Simulation summary

| Formula | System | Method | Remark | net Bader charge of the adsorbate [e] | ΔWF on adsorption [eV] | top harmonic vibrational frequency of the adsorbed species [cm^-1] |
|---|---|---|---|---|---|---|
| AlH3(N(CH3)3) adsorbed on Al-terminated Al3Ta(110) precovered with 3.6 N(CH3)2 per nm² | slab area 1.4 × 10⁻¹⁴ cm² per cell | rev-vdW-DF2 | an adsorbed state may be short-lived | 0.00 | -0.16 | 3048 |